a-SiO2 (4.1 OH/nm²), reaction O-H* + AlMe3 → O-AlMe2* + CH4 (first ligand exchange), A_cell = 1.45 nm² by HSE06-D3(BJ)//r²SCAN+rVV10 (remark: not checked against measurements; one patch of a glass that a learned potential made) => adsorption energy prior to reaction (negative values indicate binding) -1.10 eV, ΔE from infinitely separated reactants to infinitely separated products -2.43 eV, E_rxn at the preferred site among those considered (non-interacting reactants to non-interacting products) -2.64 eV, ΔE (separated reactants → adsorbed products, before desorption) -2.53 eV, gaseous product desorption energy 0.10 eV
Si(100)-(2×1), with one H on each dimer atom, reaction Si-H* + ZrCl4 → Si-Cl* + ZrHCl3 (ligand's swap with surface hydrogen), 1.18 nm² cell by rev-vdW-DF2//r²SCAN+rVV10 (remark: not checked against measurements) => adsorption energy prior to reaction (negative values indicate binding) -0.47 eV, ΔE from infinitely separated reactants to infinitely separated products 1.16 eV, ΔE (separated reactants → adsorbed products, before desorption) 0.43 eV, gaseous product desorption energy 0.73 eV